Simulation summary

o-HfO₂ (Pca2₁), titanium–hydrogen complex (Ti_{Hf}–Hᵢ), charge 0, spin 1/2, about C1 symmetry, nucleus: Hf with 7 O at 2.03 to 2.23 Å, 3.89 Å from the atom with the most spin | HSE06 (remark: the electron may be partly the host's own) | net spin on the atom (in its Voronoi cell): 0.002 electrons | net d spin on the atom (in its PAW sphere): 0.002 electrons